Calculated properties

According to r2SCAN, monoclinic AgZrO(PO4) (C2/c, No. 15) has a shear modulus of 32.6 GPa, a Young's modulus of 87.7 GPa, a Poisson ratio of 0.35, a density of 4.84 g/cm³, a hydrostatic bulk modulus of 81.6 GPa and a universal anisotropy index of 5.6.